{"formula": "orthorhombic Rb3MnNiO4", "sg": "#63", "xc": "DFT-r2SCAN", "highest spin moment of any atom [μB]": 3.590}